Computed values

With an independent-particle absorption spectrum (r²SCAN, shifted to HSE06's gap), we obtain for Li8TaNb7O24 (R3) a calculated height of the onset of absorption above the band gap of 0.06 eV, a birefringence at 589 nm of 0.097 and a refractive index at 589 nm of 2.20.
Calculations on V2GaAl5 (P4/mmm) with r²SCAN yield a bulk modulus of 132 GPa.
With r²SCAN, we obtain for the (101) surface of RuBe3 (I4/mmm) a work function of 4.81 eV.
Calculations on Sc3HfN4 (Cmmm) (wavelength: 633, thickness: 10) with r²SCAN, from the optical spectrum yield a plasma energy of the free electrons of 5.17 eV.
Calculations on Ca3Ta2Nb2O8F2 (P21/m) with r²SCAN yield a volume of 12.6 Å³/atom.
With GGA-PBEsol, we obtain for chromium diboride (R-3m) a phonon-limited resistivity at 300 K along the best direction of 7.33 μΩ cm, a ratio of the highest to the lowest resistivity by direction of 2.03, a phonon-limited resistivity at 77 K by Ziman's formula of 0.47 μΩ cm, a rise of the phonon-limited resistivity with temperature at 300 K of 0.473 % per K, a Drude lifetime of the electrons at 300 K of 20.4 fs and a plasma energy in PBEsol of 4.65 eV.
With r²SCAN, we obtain for the (21-30) surface plane of Ag2PdO3 (P63cm) (remark: perhaps lowered by a distortion) a surface energy of 0.74 J/m2.
Calculations on Ni3In2Se2 (R-3m) with r²SCAN yield a volume of 17.1 Å³/atom.
Calculations on Ba3Ta2Nb4Si4O26 (Cm) with r²SCAN yield a net moment of 0.00 μB/atom.
When Ti2O3 (hexagonal, R-3c) is measured, the density is 4.6 g/cm³ (theoretical density). Calculations on bixbyite titanium(III) oxide (Ia-3) with r²SCAN+U yield a density of 4.32 g/cm³ and an energy above competing phases of -44 meV/atom.
With r²SCAN+rVV10, we obtain for Tl4TiO4 (Pnma) a shear modulus of 9.4 GPa and a Young's modulus of 21.4 GPa.
With Boltzmann transport with scattering in proportion to the density of states (r²SCAN's bands fitted to HSE06's, with spin-orbit coupling), we obtain for CuScOSe (P4/nmm) (temperature: 600, bands: hse06, doping: 21) a Seebeck coefficient with 10²¹ electrons per cm³ at 600 K, with scattering in proportion to the density of states of -138 μV/K and a Seebeck coefficient with 10²¹ holes per cm³ at 600 K, with scattering in proportion to the density of states of 98 μV/K.
Calculations on Cs3BiTe3 (Pnma) (spin polarisation off) with r²SCAN+rVV10 yield an energy of formation of -0.96 eV/atom.
Calculations on HfBeSi (I41md) with r²SCAN+rVV10 yield a shear modulus of 124 GPa and a Young's modulus of 293 GPa.
Calculations on thortveitite-type Sc2Ge2O7 (C2/m) with r²SCAN+rVV10 yield a net moment of 0.00 μB/atom.
With r²SCAN+rVV10, we obtain for Sn3Te2Se (Pnma) a density of 6.23 g/cm³ and an energy above competing phases of 17 meV/atom.
Calculations on WAs2Te2 (P3m1) with HSE06 with spin-orbit coupling where it matters, averaged at 300 K, over all directions yield a mean hole mass in HSE06 of 0.70 mₑ.
With r²SCAN, we obtain for MnGeO4 (P21/c) a calculated band gap of 1.50 eV.
Calculations on Sr3FeVReO9 (P4mm) with r²SCAN yield a largest atomic moment of 3.71 μB, a magnetisation of 0.00 T, a size of the spin polarisation at Fermi level of 0.00 % and a lead of parallel spins over the best other order of -61 meV per magnetic atom.
Calculations on SrCa2Al2Ge2 (Immm) with r²SCAN yield a phonon-limited resistivity at 300 K along the best direction of 27.26 μΩ cm, a ratio of the highest to the lowest resistivity by direction of 13.16, a phonon-limited resistivity at 77 K by Ziman's formula in r2SCAN of 6.53 μΩ cm, a rise of the phonon-limited resistivity with temperature at 300 K in r2SCAN of 0.369 % per K, a Drude lifetime of the electrons at 300 K in r2SCAN of 16.2 fs and a plasma energy in r2SCAN of 2.58 eV.
With r²SCAN, we obtain for the (0001) surface plane of WTc3 (P63/mmc) a surface energy of 2.41 J/m2.
Calculations on the (100) surface plane of nickel dichromate (I41/a) with r²SCAN+U yield an ionization energy of 8.26 eV.
With HSE, we obtain for In5As3Se3 (Pmm2) a calculated least direct gap of 0.87 eV.
Calculations on Lu3Au3Sb4 (I-43d) with r²SCAN yield a volume of 23.5 Å³/atom.
With r²SCAN, harmonic, we obtain for LiLu2AgMg8S12 (C2) (element: Ag) a lowest optical phonon at Γ (negative if imaginary) by r2SCAN of 59 cm⁻¹, a highest phonon at Γ without the LO shift by r2SCAN of 392 cm⁻¹, a lowest phonon among the waves that double the cell (negative if imaginary) by r2SCAN of 43 cm⁻¹, a most imaginary phonon (negative, or 0 if there is none) by r2SCAN of 0 cm⁻¹, a top of the phonon spectrum by r2SCAN of 393 cm⁻¹ and a mean phonon frequency by r2SCAN of 207 cm⁻¹.
With r²SCAN, we obtain for the (100) surface plane of Ca2LaGeN (P4/mbm) a surface energy of 0.82 J/m2.
With a fit to the RPA's screening (on r²SCAN's bands), we obtain for zinc silicon arsenide (P-42c) an inverse range of the screening of 1.22 Å⁻¹.
With r²SCAN+rVV10, we obtain for Ba2BiSb2 (Immm) an energy of formation of -1.02 eV/atom.
With r²SCAN, we obtain for Sb2O(SO4)2 (C2/c) an energy of formation of -1.39 eV/atom.
Calculations on HfTaAl6 (P4/mmm) with r²SCAN yield a density of 6.64 g/cm³, an energy above competing phases of 8 meV/atom, a cohesive energy of 4.88 eV/atom and a states at Fermi level of 0.20 per eV per atom.
Calculations on Ca2Pt3O8 (R-3m) (temperature: 300) with HSE yield a lattice thermal conductivity in its best direction at 300 K by the Boltzmann equation in HSE06 of 36.51 W/(m K), a mean lattice thermal conductivity with one isotope of each element at 300 K by the Boltzmann equation in HSE06 of 30.10 W/(m K), a share of the heat-carrying phonons' scattering that is by four-phonon collisions at 300 K by the Boltzmann equation in HSE06 of 2.8 %, a free path beyond which half of the heat is carried at 300 K by the Boltzmann equation in HSE06 of 128.9 nm, a lattice thermal conductivity along a at 300 K by the Boltzmann equation in HSE06 of 36.51 W/(m K) and a lattice thermal conductivity along b at 300 K by the Boltzmann equation in HSE06 of 36.51 W/(m K).
Calculations on beryllium hydride (P42/mnm) with r²SCAN yield a net moment of 0.00 μB/atom.